With rev-vdW-DF2, we obtain for the SiCl2CH3* → SiClCH3* + Cl* step on the Ni-terminated δ-Ni2Si(100) slab (axes b < a < c) (remark: not checked against measurements) a reaction energy relative to isolated adsorbed species, without coadsorbate interactions of -0.08 eV.
With RPBE//r2SCAN+rVV10, we obtain for the reaction O-H* + O-AlCl2* → (O)2AlCl* + HCl (later ligand exchange; following O-H* + AlCl3 → O-AlCl2* + HCl; the grafted Al is bonded to one O and one OH of the surface) on a-InGaZnO4 surface, OH coverage 6.9 nm⁻² (1.16 nm² cell) (remark: not checked against measurements; may be largely strain; one patch of a glass that a learned potential made; other bonds change too) a reaction energy to the separated products of 1.27 eV.
Calculations on *MoO2Br2 → *MoOBr2 + *O over Mo(321) with optB88-vdW//rev-vdW-DF2 (remark: this method puts whole depositions too far uphill; a pose with a barely broken bond is lower) yield a reaction energy relative to isolated adsorbed species, without coadsorbate interactions of -0.26 eV.
With optB88-vdW//rev-vdW-DF2, we obtain for the reaction Ti(N(CH3)2)3(Cp)* → Ti(N(CH3)2)3* + (Cp)* on Al-terminated γ-TiAl(110) (remark: this method puts whole depositions too far uphill) a reaction energy relative to isolated adsorbed species, without coadsorbate interactions of -0.92 eV.
With optB88-vdW//rev-vdW-DF2, we obtain for *CH2C → *CHC + *H over Rh(211) (remark: not checked against measurements) a reaction energy relative to isolated adsorbed species, without coadsorbate interactions of -0.46 eV.
Calculations on the reaction Ni(tmeda)* → Ni* + tmeda* on Si-terminated NiSi2(111) (tmeda: tetramethylethylenediamine) with RPBE//rev-vdW-DF2 (remark: this method puts whole depositions too far uphill) yield a reaction energy relative to isolated adsorbed species, without coadsorbate interactions of 0.23 eV.
With ωB97M-V//r2SCAN+rVV10, we obtain for the reaction O-H* + O-Hf(OH)3* → (O)2Hf(OH)2* + H2O (condensation; following O-H* + HfCl4 → O-HfCl3* + HCl and then O-HfCl3* + H2O → O-HfCl2(OH)* + HCl and then O-HfCl2(OH)* + H2O → O-HfCl(OH)2* + HCl and then O-HfCl(OH)2* + H2O → O-Hf(OH)3* + HCl; the grafted Hf is bonded to two O and one OH of the surface) on hydroxylated monoclinic HfO2(-111), with 2.3 terminal OH and 2.3 bridging OH per nm² (1.31 nm² cell) (remark: not checked against measurements) a reaction energy to the separated products of 2.12 eV, an energy change of reaction up to the adsorbed products of 0.89 eV and a ΔE_des of the gaseous product of 1.23 eV.
Calculations on the reaction Si-N + NH3 → Si-NH2 + H-N of one molecule with one Si-N bond in Si3N4 in the amorphous state (mean over 3 typical bonds) with rev-vdW-DF2 on r2SCAN+rVV10 geometries (remark: the same calculation in r2SCAN+rVV10 missed its lab check on reaction energies; a learned potential made the glass; many such bonds gave no path; at some sites the attacked bond doesn't fully break) yield an energy change on reaction, starting from the free gas and the gas-free glass (negative when favoured) of 1.88 eV.
With rev-vdW-DF2, we obtain for the reaction Hf(N(CH3)2)4* → Hf(CH3NCH2)(N(CH3)2)3* + H* on Hf/N-terminated HfN(100) (remark: this method puts whole depositions too far uphill; the program warned about an electronic state) a reaction energy relative to isolated adsorbed species, without coadsorbate interactions of -0.67 eV.
Calculations on the reaction SnH3* → SnH* + H2(g) (elimination from an adsorbed fragment; the group's H leaves with one of its own H atoms) at the two atoms of one dimer (Si-SnH3 and Si-H) on Si(001)-(2×1) with all other surface sites capped by H (2.36 nm² cell) with rev-vdW-DF2//r2SCAN+rVV10 (remark: not checked against measurements; the surface rearranged as it relaxed) yield a reaction energy to the separated products of 0.45 eV, an energy change of reaction up to the adsorbed products of 0.39 eV and a ΔE_des of the gaseous product of 0.07 eV.
With r2SCAN+rVV10, we obtain for the reaction O-H* + HfCp2Cl2 → O-Hf(C5H5)Cl2* + CpH (HfCp2Cl2 = dichlorobis(cyclopentadienyl)hafnium) at a full inhibitor layer of (dimethylamino)trimethylsilane (bound by SiMe3(NMe2) + H* → SiC3H9* + C2H7N; 2.8 per nm²) on amorphous SiO2 with 4.1×10¹⁴ OH/cm² (1.45 nm² cell) (remark: not checked against measurements; a spectator ligand has slipped on or left its metal; one patch of a glass that a learned potential made; the slab has a lower form) a ΔE, separated reactants → adsorbed products of 2.96 eV.
Calculations on the reaction H2 → H* + H* (on the surface's metal atoms) on pristine TiN(100) (1.16 nm² cell) with rev-vdW-DF2//r2SCAN+rVV10 (remark: not checked against measurements) yield a ΔE, separated reactants → adsorbed products of 0.64 eV.
With rev-vdW-DF2//r2SCAN+rVV10, we obtain for the reaction Hf(MeCp)2Me(OMe) → C14H19HfO* + H* (by C-H scission; Hf(MeCp)2Me(OMe) = methoxo(methyl)bis(methylcyclopentadienyl)hafnium) at a full inhibitor layer of aniline (bound by aniline → C6H6N* + ½ H2; 1.9 per nm²), less one molecule per cell, on bare Ru(0001) (1.57 nm² cell) (remark: not checked against measurements; other bonds change too) a ΔE, separated reactants → adsorbed products of -1.93 eV.
Calculations on *CNC(CH3)NC → *CNC(CH2)NC + *H over Co(0001) with RPBE//rev-vdW-DF2 (remark: not checked against measurements) yield a reaction energy relative to isolated adsorbed species, without coadsorbate interactions of 0.74 eV.
With rev-vdW-DF2, we obtain for the CH3CH2CH2* ⟶ CH3CHCH2* + H* dissociation on the mixed Ru/Si-terminated (110) facet of RuSi (CsCl type) (remark: not checked against measurements) a reaction energy relative to isolated adsorbed species, without coadsorbate interactions of -0.06 eV.
With rev-vdW-DF2, we obtain for the reaction Sc(C2H5)Br2* + H* → ScBr2* + C2H6* on Al/Sc-terminated Al3Sc(111) (remark: this method puts whole depositions too far uphill) a reaction energy relative to isolated adsorbed species, without coadsorbate interactions of 0.02 eV.